First-principles data

We ran r²SCAN+D3(BJ)+SOC on the YScGa (100) surface (space group P4/nmm, No. 129) (8.5 Å film) and found that its work function is 2.9 eV.
We ran WC on MgZn5STe3Se2 (space group Pm, No. 6) (remark: doubtful: it includes the strain energy of another functional's geometry) and found that its ΔE_f is -0.6 eV atom⁻¹.
When the LaPdGeP (100) surface (space group P4/nmm, No. 129) (8.3 Å film) is calculated with DFT (PBEsol), the work function is 3.9 eV.
We ran LAK on NbN (space group I41md, No. 109) (remark: doubtful: it includes the strain energy of another functional's geometry) and found that its ΔE_f is -1.2 eV atom⁻¹. Experiment gives NbN (phase not stated) a formation enthalpy of -237.42 kJ/mol (298 K).
We ran r2SCAN meta-GGA on a neutral V_W center in Ta6WC7 (space group C2/m, No. 12) (56-atom cell) and found that its average displacement of first-nearest-neighbor atoms away from the defect site is 0.032 Å and its maximum atomic displacement in the host lattice is 0.091 Å.
When BaSrS12 (space group C2, No. 5) is calculated with TPSSh, the calculated band gap is 2.3 eV.
When Mn substituting for Co in LaCoIn5 (space group P4/mmm) (1 in 4) is calculated with r2SCAN meta-GGA (remark: doubtful), the a is 4.694 Å, the c is 7.628 Å, the mean distance between the dopant and its 8 nearest neighbours is 2.816 Å and the volumetric strain based on volume per atom is 2.495 %.
When YCrFeCoC (space group Pmmm, No. 47) is calculated with DFT (PBEsol), the net magnetization is 0.4 μB/atom.
When ScAg8Zn2 (space group C2/m, No. 12) is calculated with HSEsol, the density of states N(E) averaged over approximately E_F ± 0.4 eV is 0.244 states/eV per atom.
When a neutral Ru vacancy (14-fold site) in Hf3TaRu4 (space group P4/mmm) (32-atom cell) is calculated with SCAN+rVV10 (remark: doubtful), the density of states N(E) averaged over approximately E_F ± 0.4 eV is 0.434 states/eV per atom.
We ran HSE06 hybrid DFT on the BaPtPdAl2 (110) surface (space group Cmme, No. 67) (6.7 Å film) (remark: doubtful: it includes the strain energy of another functional's geometry) and found that its specific surface energy is 0.8 J/m².
When LuScO3 (space group P63/mmc, No. 194) is calculated with SevenNet-l3i5+D3(BJ) (machine-learned potential), the G_VRH is 70.07 GPa, the Young's modulus (Voigt–Reuss–Hill average) is 184.0 GPa, the C11 is 267.3 GPa, the C12 is 141.3 GPa, the C13 is 112.4 GPa and the C33 is 221.8 GPa.
We ran DFT (PBEsol) on a Pb_Nb center in Nb3Te4 (space group P63/m, No. 176) (1 in 12) and found that its density of states N(E) averaged over approximately E_F ± 0.4 eV is 0.476 states/eV per atom.
When a neutral Zn-on-Fe antisite (14-fold site) in Fe8Zn (space group I4/mmm) (27-atom cell, Zn-rich) is calculated with SevenNet-0 (machine-learned potential), the defect formation energy is -0.4 eV.
We ran r2SCAN meta-GGA on a neutral Mn_Pd center in SrPdMnGe2 (space group I-4m2, No. 119) (25-atom cell) (remark: doubtful: the run may have ended in a false, metastable or unconverged electronic or spin state) and found that its near-E_F spin polarization is 19.14 % and its cell spin magnetic moment is 22.49 μ_B.
We ran r2SCAN meta-GGA on the Ta8Pt (001) surface (space group Fmmm, No. 69) (6.8 Å film) and found that its density of states N(E) averaged over approximately E_F ± 0.2 eV is 1.367 states/eV per atom.
When a Br_Se center in Cs2Cd2OSe2 (space group C2/m, No. 12) (1 in 8) is calculated with r2SCAN meta-GGA, the a is 13.51 Å, the cell length b is 4.457 Å, the c is 8.341 Å, the mean distance between the dopant and its 3 nearest neighbours is 3.060 Å and the volumetric strain based on volume per atom is 2.893 %.
When K2SiP2 (space group Ibam) is calculated with MACE-MPA-0+D3(BJ) (machine-learned potential), the bulk modulus B is 34 GPa.
When a neutral Mg vacancy (next to 3 Ir, 7 Mg and 4 Pd) in Mg6IrPd2 (space group P-3m1) (36-atom cell) is calculated with AM05, the density of states N(E) averaged over approximately E_F ± 0.4 eV is 0.360 states/eV per atom.
We ran r²SCAN-L on PtAu3 (space group Pmmm, No. 47) (remark: doubtful: it includes the strain energy of another functional's geometry) and found that its ΔE_f is 0.0 eV atom⁻¹.
When SrBi2O4 (space group R-3m) is calculated with r²SCAN+D3(BJ), the hole conductivity effective mass (directional harmonic mean) is 1.547 m₀.
When the (100) surface of Sc2Pd2Sn (space group P4/mbm) (15.0 Å film) is calculated with r2SCAN meta-GGA, the calculated band gap is 0.0 eV.
When a Sn_Al center (15-fold site) in Nb3CrAl2C2 (space group P3m1, No. 156) (1 in 8) is calculated with DFT (PBEsol), the ΔE_sub is 0.3 eV.
When MgLa2Y (space group P4mm) is calculated with r2SCAN meta-GGA, the a is 3.779 Å and the c is 9.191 Å.
We ran HSE12s on a neutral V_Hf center in HfZrTi2N4 (space group P4/mmm, No. 123) (32-atom cell) and found that its density of states N(E) averaged over approximately E_F ± 0.4 eV is 0.274 states/eV per atom.
We ran DFT-LDA on the (010) surface of Mg2NiGa3 (space group Cmcm) (4.2 Å film) and found that its work function is 4.0 eV.
When a neutral C-on-Al antisite in WAlC2 (space group P3m1) (36-atom cell) is calculated with HLE17, the density of states N(E) averaged over approximately E_F ± 0.4 eV is 0.367 states/eV per atom.
When Zn3Hg2Se2Te3 (space group Imm2, No. 44) is calculated with r2SCAN meta-GGA, the ρ is 6.604 g/cm3, the mean nearest-neighbour distance is 2.580 Å, the a is 4.310 Å, the cell length b is 21.76 Å, the c is 6.102 Å and the average distance between Zn and its 4 nearest neighbours is 2.574 Å.
When the Ti2Ru4PtAl3 (11-20) surface (space group R3m, No. 160) (4.3 Å film) is calculated with vdW-DF2, the work function is 4.9 eV.
We ran r²SCAN+D3(BJ) on Ga2TeS4 (space group C2/m, No. 12) and found that its calculated band gap is 1.6 eV.
When a (001) film of Fe2Pt (about 11 Å thick, with Cu for the outermost Fe) is calculated with r2SCAN meta-GGA, the work function is 4.6 eV.
When a Cd_In center (site 2 of 2) in In2Ga5P7 (space group Cm, No. 8) (1 in 4) is calculated with r²SCAN+rVV10 (remark: doubtful), the ΔE_sub is 1.1 eV.